Simulation summary

compound  symmetry  method  result
C₈HF₇N₂  P3₂, trigonal  r2SCAN+rVV10  hole effective mass along the c axis 6.1 m_e
Cs₃Ca₂H₇  I4/mmm, tetragonal  r2SCAN  in-plane (ab) hole effective mass 1.1 m_e; hole effective mass along the c axis 21 m_e
YCrO₄  I4₁22, tetragonal  r2SCAN+U  in-plane (ab) hole effective mass 11 m_e; hole effective mass along the c axis 2.9 m_e
Rb2Sn2(NH3)  P21/c  r2SCAN+rVV10  effective hole mass 10° away from the [101] direction 0.97 m_e; effective hole mass 10° away from the [10−1] direction 3.9 m_e; hole effective mass along b 4.2 m_e
MgCdPdO4  Imma  r2SCAN  hole effective mass along b 0.81 m_e; hole effective mass along the c axis 9.1 m_e; hole effective mass along a 35 m_e
PdP₂  C2/c, monoclinic  r2SCAN  hole mass 29° off the ab-plane normal 0.39 m_e; hole effective mass along b 0.66 m_e; m* of holes at 29° from the a-axis 7.3 m_e
Mg₃In₂S₆  P3m1, trigonal  r2SCAN+rVV10  in-plane (ab) hole effective mass 2.1 m_e; hole effective mass along the c axis 18 m_e
ThRuH6  R-3m  r2SCAN  in-plane (ab) hole effective mass 2.8 m_e; hole effective mass along the c axis 5.2 m_e
PdGeS₃  C2/m, monoclinic  r2SCAN+rVV10  effective mass of holes at 23° to the c-axis 1.0 m_e; hole mass 23° off the bc-plane normal 1.3 m_e; hole effective mass along b 1.6 m_e
α-KYW₂O₈  -  r2SCAN  effective mass of holes at 15° to the c-axis 3.3 m_e; hole mass 15° off the bc-plane normal 4.8 m_e; hole effective mass along b 30 m_e
Sr₆CdSn(BO₃)₆  R-3, rhombohedral  r2SCAN  in-plane (ab) hole effective mass 9.6 m_e; hole effective mass along the c axis 14 m_e
Sr3ZnSb2O9  P-3m1  r2SCAN  in-plane (ab) hole effective mass 1.4 m_e; hole effective mass along the c axis 4.8 m_e